crystal, system, functional, remark, net per-cycle Ru growth at 100 °C [atoms/nm²]
thermal atomic layer deposition of ruthenium on Ru(101̄5) with ruthenium acetylacetonate (Ru(acac)3) followed by O₂ and then H₂, "doses: 10 Pa for 2 s then 100 Pa for 10 s then 100 Pa for 10 s, with 5 s purges, acac: acetylacetonate", a mean-field microkinetic model on rev-vdW-DF2 (worse than guessing on published processes), "this model missed its lab check; every site acts as a step edge in the model; the precursor already loosens a ligand as it lands; the model has no sink for the precursor's carbon, so any that stays limits growth; no growth of Ru; that may be false, as this functional puts deposition too far uphill; not yet steady", 0.13